Calculated properties

According to r2SCAN meta-GGA, F on O's site next to Ge on Y's site in cubic Y2O3 (Ia-3) (in its lowest form at each charge) (remark: its two charges lie on unlike sites or axes; not checked against measurements) has an acceptor level (0/-1) above E$_{v}$ of 3.85 eV, a pressure coefficient of ε(0/-1) − E$_{V}$ of 15 meV/GPa and a ∂(E$_{CBM}$ − ε(0/-1))/∂P of 12 meV/GPa.

According to HSE06 hybrid DFT, Ca on Al's site next to Ca on Al's site in wurtzite AlN (P63mc) (in its lowest form at each charge) (remark: not checked against measurements) has an acceptor level (0/-1) above E$_{v}$ of 0.99 eV, a pressure coefficient of ε(0/-1) − E$_{V}$ of 5 meV/GPa and a ∂(E$_{CBM}$ − ε(0/-1))/∂P of 39 meV/GPa.